DFT results

According to HSE06, Ba2SSe (R-3m) (-1.6% uniaxial strain along [0001]) has a theoretical band gap of 3.0 eV.